compound & functional & remark & thermochemical threshold energy at 0 K [eV] \\
\hline
gas-phase DEA reaction SrCl$_{2}$ + e⁻ → SrCl + Cl⁻ & CCSD(T)//ωB97X-D3(BJ) & not checked against measurements & 1.32 \\